Simulation summary

transition-state theory on r2SCAN+rVV10 gives the reaction O-H* + MoO2Cl2 → O-MoO2Cl* + HCl at a full inhibitor layer of butanethiol (bound by BuSH + OH* → C4H9S* + H2O; 2.7 per nm²) on a-TiO2 slab with 4.1 surface OH per nm² (1.46 nm² surface unit cell, gas-phase pressure of 10 Pa) (remark: not checked against measurements; an unconfirmed saddle; one patch of a glass that a learned potential made; other bonds change too; the separated products may be too high; with estimated vibrations) a log10 of the net rate per site in s⁻¹, ignoring competing reactions (250 °C) of 4.2, a log10 of the net rate per site in s⁻¹, ignoring competing reactions (400 °C) of 3.6 and a log10 of the net rate per site in s⁻¹, ignoring competing reactions (550 °C) of 3.0.
rev-vdW-DF2 gives the surface reaction of acac ligands with adsorbed HCOOH to adsorbed Hacac and HCOO on Mo(111) (Hacac: acetylacetone (enol), acac: acetylacetonate) (remark: this method missed its lab check) an activation barrier from the separately adsorbed reactants of 0.77 eV.
scalar-relativistic LDA predicts that a single gas-phase pair of neutral Br and Rb atoms (lowest-lying state found, unrestricted orbitals) (remark: unlike r2SCAN's) has a net number of unpaired spins (1.2 Å apart) of 0.00 and a net number of unpaired spins (1.6 Å apart) of 0.00.
RPBE on r2SCAN geometries gives sodium diffusion via vacancies in MoSi2 in I4/mmm, #139 (replacing silicon, paired with a vacancy on the Si sublattice, rich limits from elemental solids or vacancy formation energy falling to zero, secondary compounds ignored) (remark: the same calculation in r2SCAN missed its lab check; may not be converged with the cell's size; diffusion in real samples may be far faster) an activation energy of diffusion with equilibrium vacancies (Mo-rich) of 2.43 eV and an activation energy of diffusion with equilibrium vacancies (Si-rich) of 3.12 eV.
rev-vdW-DF2 on r2SCAN+rVV10 geometries gives one Xe atom in amorphous SiOCN with 11 at.% H (Si40O40N18C10H14 model) (migration bottleneck in a single cell, within a ring of 11 Si, 2 C, 2 N and 7 O, nearest atom of the unperturbed glass 2.32 Å from the center, Xe–H the shortest contact at 2.56 Å) (remark: not checked against measurements; the glass is a bond-switching model) a barrier to permeation (highest point of the easiest path through the glass, relative to the free gas) of 1.25 eV and a barrier to diffusion (highest point of the easiest path through the glass, relative to the lowest site) of 1.64 eV.
HSE06 ΔSCF on r2SCAN+rVV10 geometries gives an N atom (in C6H6N; bonded to H and C, and to Y of the surface) of the adsorbed product of the step OH* + aniline → NHPh* + H2O on hydroxylated bixbyite Y2O3(111) substrate with 3.1 × 10¹⁴ bridging OH groups/cm² (adsorption density 0.52 nm⁻²) (remark: not checked against measurements; the product may have lower forms) a core-level N 1s binding-energy shift (relative to N bonded to 2 H and C in gaseous aniline) of -3.82 eV.
HSE06 on r2SCAN geometries gives an O atom (bonded to 2 In, 1 Ga and 1 Zn at 1.86 to 2.34 Å) in amorphous InGaZnO4 (defect-free, quenched sample 6) (remark: such values missed their lab check; a learned potential made the glass) a quadrupole coupling C_Q of ¹⁷O of -3.59 MHz.
r2SCAN-D4//ωB97X-D3(BJ) predicts that the gas-phase ion-pair formation e⁻ + BMe2(OiPr) → BMe2⁺ + OiPr⁻ + e⁻ (remark: not checked against measurements) has a thermochemical threshold energy at 0 K of 9.98 eV.